H-terminated Si₀.₅Ge₀.₅(100)-(2×1), one H per dimer atom, with added O at 19.6 nm⁻², recoil ejection of SiO from the surface, kick along the outward normal to the group SiO as a whole with ligands that it shared with its neighbours, which has 2 Si-O, 1 Si-Ge and 1 O-Si bonds to the surface and whose Si lies 4.75 Å below the highest atom, 1.22 nm² cell at 0 K; r2SCAN meta-GGA (remark: not checked against measurements); E_removal (neutral SiO to infinite separation, unrelaxed): 12.12 eV